Task: estimate the r2SCAN+rVV10 result for a surface Al atom (bonded to 3 O, and to F of the adsorbate; 0.5 Å above the adsorbate-free surface's top heavy atom) beside reacted HF (split into F (on Al) and H (on O)) on bare α-Al2O3 (0001) substrate (0.73 nm⁻² coverage) (remark: other products may be lower).
Answer: Al-O bond length (min) 1.72 Å, d_max(Al–O) 1.88 Å and Al–F(ads) bond length 1.66 Å

Task: estimate the ωB97X-D3(BJ) result for gaseous ZrH2F⁺ (singlet, cation of: fluorodihydridozirconium).
Answer: vibrational zero-point energy 0.370 eV

Q: What does r²SCAN give for the Si vacancy on Mo/Si-terminated A15 Mo3Si(211) (without reconstruction, thermodynamically most stable termination) (remark: not checked against measurements; this ideal face wouldn't be stable in equilibrium)?
A: The E_f^eff at 300 °C (relative to stoichiometric bulk) is 2.36 eV.

Task: estimate the harmonic transition-state theory on RPBE//rev-vdW-DF2 result for the Ir(CH2CHCH2)(CO)3* fragmentation step giving Ir(CO)3* + CH2CHCH2* on an IrAl(110) slab with an Al/Ir mixed termination.
Answer: log₁₀ of the forward rate constant kf (s⁻¹) at 200 °C 11.2, log₁₀ of the forward rate constant kf (s⁻¹) at 300 °C 11.7, log₁₀ of the forward rate constant kf (s⁻¹) at 400 °C 12.1, log₁₀(k_−1/s⁻¹), reverse step, per site with θ = 1 for each reacting adsorbate, T = 300 °C 5.1 and log10 of the reaction probability per gas-surface collision at 300 °C 0.0

Task: estimate the r2SCAN+rVV10 result for P42/nmc HfO2 with 6.25 cation% Si layered plane by plane into adjacent cation planes normal to the polar phase's b-axis (no external stress, supercell composition Hf30Si2O64).
Answer: average AIM (Bader) charge of Si 3.31 e, average AIM (Bader) charge of Hf 2.74 e and average AIM (Bader) charge of O -1.39 e

Q: What does rev-vdW-DF2//r2SCAN+rVV10 give for the reaction O-H* + SiH3Me → O-SiH2Me* + H2 (SiH3Me = methylsilane) on amorphous Si2N2O with 1.7 NH2, 3.4 OH and 3.4 NH per nm² (1.18 nm² cell) (remark: not checked against measurements; its edge-sharing tetrahedra may be unusually reactive; one patch of a glass that a learned potential made; the slab has a lower form)?
A: The ΔE, separated reactants → separated products is -1.08 eV.

Q: What does r2SCAN ΔSCF give for a Zn atom (with a share of the trapped electrons; neighbours O at 1.92, 1.94 and 2.02 Å; nearest metal In at 2.64 Å; 1.94 Å from the defect) at an O vacancy holding one H (charge -1; as H on metal; the missing O was bonded to 1 In, 1 Ga and 1 Zn; nearest metals In at 1.5 Å, Ga at 1.7 Å, Zn at 1.9 Å, Zn at 3.4 Å and Zn at 3.4 Å) in amorphous InGaZnO4 with a low mass density of 5.24 g cm⁻³ (remark: not checked against measurements; a learned potential made the glass; metals trap two of the electrons, and in HSE06 such forms are almost never as stable as charge +1; without the cell's charged background, about 0.2 eV higher per unit of positive charge)?
A: The Zn 2p XPS binding energy shift vs. the mean over Zn atoms in the defect-free film is -0.20 eV.

Task: estimate the transition-state theory on r2SCAN+rVV10 result for the reaction PhSH → SPh* + H* (by S-H scission; PhSH = benzenethiol) on Cu (111), bare (A = 0.88 nm², P = 10 Pa) (remark: this method missed its lab check on sticking probabilities).
Answer: activation energy of the reaction from the adsorbed state, from the local Arrhenius slope at 250 °C 0.18 eV, log10 of the prefactor of the reaction from the adsorbed state in s⁻¹ at 250 °C 12.9, log10 of the surface reaction rate constant relative to the adsorbed state, k in s⁻¹, T = 250 °C 11.1, log10 of the backward rate constant (s⁻¹) at 250 °C 2.1 and log10 γ (γ = reaction probability per collision) at 250 °C 0.0

Task: estimate the HISS + one-dimensional multiphonon theory with HSE06 coupling result for Hg on Hf's site in monoclinic HfO2 (P21/c) (net spin 0 μB at charge +2 and 1 μB at charge +1) (remark: the host also self-traps holes; such values missed their lab check badly, and real capture can be far faster).
Answer: direct nonradiative multiphonon hole capture cross section at T = 300 K, initial charge state +1 6.4e-18 cm²

Task: estimate the r²SCAN result for a Ga atom (bonded to 4 O; 3.16 Å from the defect) at an O vacancy holding two H (charge 0; as two H on metals; the missing O was bonded to 2 In and 2 Ga; nearest metals Ga at 2.1 Å, In at 2.1 Å, Ga at 2.2 Å, In at 2.5 Å and Ga at 3.3 Å) in amorphous In-Ga oxide (In:Ga = 3:1) (remark: such values missed their lab check; a learned potential made the glass; the sign means little, as η is near 1).
Answer: ⁷¹Ga quadrupole coupling constant (C_Q) -12.4 MHz and asymmetry parameter of the nuclear quadrupole interaction 0.93

Task: estimate the a collision-limit estimate on r2SCAN-D4//PBE0-D3(BJ) result for the gas-phase reaction [Bi(OMe)3]2 → 2 Bi(OMe)3 (remark: not checked against measurements).
Answer: log10 of an upper bound on the high-pressure rate constant in s⁻¹ at 200 °C 10.2, log10 of an upper bound on the high-pressure rate constant in s⁻¹ at 300 °C 11.9 and log10 of an upper bound on the high-pressure rate constant in s⁻¹ at 400 °C 13.0

Q: What does LAK on r2SCAN geometries give for an In atom (bonded to 6 O; 3.20 Å from the defect) at an O vacancy (charge +2; the missing O was bonded to 3 In; nearest metals In at 2.2 Å, In at 2.4 Å, In at 2.6 Å, In at 3.2 Å and Zn at 3.3 Å) in amorphous In-Zn mixed oxide with a molar In-to-Zn ratio of 2:1 (remark: such values missed their lab check, which had only other elements; a learned potential made the glass)?
A: The ¹¹⁵In NMR quadrupolar coupling parameter C_Q is -138 MHz.

Q: What does HSE06 ΔSCF on r2SCAN+rVV10 geometries give for a C atom (bonded to H and 2 C) of gaseous 4-methylamino-3-penten-2-one (Hacnac) (free molecule)?
A: The EB(C 1s) (E_vac = 0, calibrated to one experimental line) is 289.33 eV and the C 1s CLS relative to C coordinated to 4 H in an isolated CH4 molecule is -1.51 eV.

Q: What does r²SCAN give for Mn at the Ir(111)/TiN(111) coincidence interface with Ti-terminated TiN (on the most strongly compressed Ir site, 1.02 nm²/solute, 16:13 matched surface cells, rotated 13.9°, TiN strained by 0.8%/0.8%) (remark: not checked against measurements; an idealized interface, with no sites tried inside the TiN)?
A: The E_seg relative to a substitutional site in bulk Ir (negative if bound) is 0.01 eV.

Q: What does rev-vdW-DF2 give for the reaction Al(EtCp)I* → AlI* + (EtCp)* on Al/Co-terminated CoAl(110) (remark: this method puts whole depositions too far uphill)?
A: The reaction energy with each species adsorbed separately is 0.10 eV.

Task: estimate the transition-state theory on r2SCAN+rVV10 result for the reaction Mo(NtBu)2(NMe2)2 → Mo(NtBu)2(NMe2)* + NMe2* (Mo(NtBu)2(NMe2)2 = bis(tert-butylimido)bis(dimethylamido)molybdenum) at a full inhibitor layer of acetylacetone (enol) (bound by Hacac → C5H7O2* + ½ H2; 3.3 per nm²), less one molecule per cell, on Mo (110), bare (A = 1.54 nm², P = 10 Pa) (remark: not checked against measurements; a product has no bond to the surface, and might desorb; the product can fall back, so it assumes a further step that takes 1 s; with estimated vibrations).
Answer: log10 of the net rate per site in s⁻¹ at 150 °C, ignoring competing reactions -15.7, log10 of the net rate per site in s⁻¹ at 250 °C, ignoring competing reactions -14.2 and log10 of the net rate per site in s⁻¹ at 350 °C, ignoring competing reactions -14.5

Task: estimate the scalar-relativistic r2SCAN result for a single gas-phase pair of neutral Fe and Tl atoms (lowest state identified, spin-unrestricted SCF).
Answer: ⟨S^2⟩ at 2.4 Å separation 4.15

Task: estimate the RPBE//rev-vdW-DF2 result for the reaction NH3* + F* → NH2* + HF* on Rh(111) precovered with 6.0 N per nm² (1.01 nm² of surface per periodic cell) (remark: the layer rearranges into a lower form than its reference; the layer has a lower arrangement that the search missed).
Answer: reverse activation energy relative to the separately adsorbed products 0.51 eV

Q: What does PBE0-D3(BJ)//ωB97M-V give for the gas-phase reaction B(iBu)3 → BH(iBu)2 + Me2C=CH2 (remark: the same calculation in ωB97M-V missed its lab check; the saddle lies below the separated products)?
A: The Δ‡H at 298 K (one step) is 112.0 kJ mol⁻¹.

Q: What does ωB97X-D3(BJ) give for gaseous In(CF3)3⁺ (doublet, cation of: tris(trifluoromethyl)indium)?
A: The vibrational zero-point energy is 1.117 eV.

Q: What does HSE06-D3(BJ)//r2SCAN+rVV10 give for the reaction Zn* + 2 F* + 2 H2O(g) → Zn vacancy + Zn(OH)2(g) + 2 HF(g) at a top Zn atom (originally bonded to 4 F and 1 O) on fluorinated hexagonal wurtzite (P6_3mc) ZnO(10-10) with 11.9 F/nm² (simulation cell with a 1.34 nm² cross-section parallel to the surface) (remark: r2SCAN+rVV10 missed its lab check on which materials etch; the surface is metastable, as it has a lower form)?
A: The ΔE_rxn per atom removed (overall reaction) is 3.20 eV.

Task: estimate the r²SCAN result for a Zn atom (bonded to 4 O; 3.79 Å from the defect) at an O vacancy holding one H (charge -1; as H on metal; the missing O was bonded to 1 In and 3 Zn; nearest metals Zn at 2.0 Å, Zn at 2.1 Å, Zn at 2.4 Å, In at 2.5 Å and Zn at 3.1 Å) in amorphous In-Zn mixed oxide with a molar In-to-Zn ratio of 1:3 (remark: such values missed their lab check; a learned potential made the glass; it may ionize in a larger cell; metals trap two of the electrons, and in HSE06 such forms are almost never as stable as charge +1; includes a lasting rearrangement of the glass).
Answer: ⁶⁷Zn quadrupole coupling C_Q (eQV_zz/h) 14.1 MHz and asymmetry parameter of the nuclear quadrupole interaction 0.75

Task: estimate the harmonic transition-state theory on r2SCAN+rVV10//rev-vdW-DF2 result for splitting of chemisorbed CH2C(CH2)N into adsorbed CH2C(CH)N and a hydrogen adatom on Al-terminated θ-CuAl2(001) (remark: the same calculation in rev-vdW-DF2 missed its lab check on barriers; the surface itself rearranges).
Answer: log₁₀ of the forward rate constant kf (s⁻¹) at 200 °C -6.9, log₁₀ of the forward rate constant kf (s⁻¹) at 300 °C -3.4, log₁₀ of the forward rate constant kf (s⁻¹) at 400 °C -0.9 and log₁₀(k_−1/s⁻¹), reverse step, per site with θ = 1 for each reacting adsorbate, T = 300 °C 5.9

Task: estimate the CCSD(T)//ωB97X-D3(BJ) result for the gas-phase electron-impact dissociative ionization e + NFBr2 → NFBr⁺ + Br + 2e (remark: not checked against measurements).
Answer: minimum energy thermochemically required for the reaction at 0 K 11.46 eV

Task: estimate the r2SCAN+rVV10 result for a periodic (110) heterostructure of rutile-structured TiO2 and ZrO2 (1 and 1 cation planes in turn, stress-free, space group Pc, the ideal rutile cell's axes a ≤ b) (remark: not checked against measurements; the cell is polar, so this may be a frozen ferroelectric's response; undoped rutile TiO2 comes out much too soft).
Answer: ionic dipole moment per unit volume from formal charges 18.5 μC cm⁻²

Task: estimate the binary-encounter-Bethe (BEB) theory on Hartree-Fock orbitals with an ωB97M-V threshold result for gaseous TeI (name: tellurium monoiodide) (remark: not checked against measurements).
Answer: Maxwellian electron-impact ionization rate coefficient at Te = 2 eV 8e-16 m³/s, Maxwellian electron-impact ionization rate coefficient at Te = 3 eV 5.1e-15 m³/s, Maxwellian electron-impact ionization rate coefficient at Te = 5 eV 2.6e-14 m³/s and Maxwellian electron-impact ionization rate coefficient at Te = 10 eV 1e-13 m³/s

Task: estimate the DD-RSH-CAM result for a Co-for-Be substitution in α-BeO (remark: this method missed its lab check on levels).
Answer: zero-phonon line for electron capture in charge state +1 8.42 eV, Franck-Condon shift dFC for capture of an electron by a center of charge +1 1.21 eV, ⟨ħω⟩ (e⁻ capture, initial q = +1) 113 meV, S (Huang–Rhys, lower bound) for e⁻ capture at q = +1 10.7, classical CC-diagram barrier to nonradiative electron trapping by a defect of charge +1 10.76 eV and emission maximum assuming radiative electron capture by a center of charge +1 7.21 eV

Q: What does PBEsol give for a missing Hf atom in HfSi2 (Cmcm, no. 63) (remark: the same calculation in r2SCAN missed its lab check on diffusion in compounds; a lower path may exist)?
A: The Em (∥ a) is 5.72 eV, the Qa (E_f + Em), stoichiometric crystal at 300 °C is 6.55 eV, the activation energy for migration along [010] is 6.49 eV, the Qb (formation plus migration), stoichiometric composition at 300 °C is 7.31 eV, the Em along c is 5.46 eV and the activation enthalpy for diffusion parallel to c, ΔHf + ΔHm, at stoichiometry and 300 °C is 6.29 eV.

Task: estimate the binary-encounter-Bethe (BEB) theory on Hartree-Fock orbitals with an ωB97M-V threshold result for gaseous WF5(SH) (name: pentafluoro(sulfanyl)tungsten) (remark: not checked against measurements; Hartree-Fock's electronic state may differ from DFT's).
Answer: total cross section for ionization by electron impact at 100 eV 10.8 Å², total cross section for ionization by electron impact at 200 eV 9.79 Å², total cross section for ionization by electron impact at 500 eV 6.40 Å² and total cross section for ionization by electron impact at 1000 eV 4.06 Å²

Task: estimate the r2SCAN+rVV10 result for a freestanding (101)-oriented tetragonal HfO2 (P42/nmc) thin film with a thickness of 6 cation layers (indexed on a 3.6 × 3.6 × 5.2 Å cell, bare, doped with 1 La for Hf and 1 interstitial H per 45 Å² cell, dopants in the outermost cation layer) (remark: this method missed its lab check; the doped film is only metastable; the doped film is only metastable with the dopants in the middle).
Answer: segregation energy E_seg relative to the centre of the film (negative if favourable) -3.114 eV per La

Task: estimate the r2SCAN+rVV10 result for the reaction Si(SiH3)4(g) → Si(SiH3)3* + SiH3* (dissociative adsorption) at two neighbouring rebonded atoms at a step's foot (bare Si and bare Si) on stepped silicon (001)-(2×1) surface, rebonded SB edge structure, all other surface sites capped by H (cell cross-section 4.73 nm² parallel to the surface).
Answer: bond length r(Si–Si) in the reaction product (shorter of two bonds created) 2.33 Å and product r(Si–Si), max of 2 new bonds 2.37 Å

Q: What does B2GP-PLYP-D3(BJ)//ωB97X-D3(BJ) give for gaseous GaF(OH) (name: fluoro(hydroxo)gallium) (remark: not checked against measurements)?
A: The vertical ionization potential is 9.54 eV, the adiabatic ionization potential is 8.45 eV, the EA_v is 1.94 eV, the adiabatic electron affinity (EA_a) is 2.44 eV and the vertical detachment energy of the anion is 2.92 eV.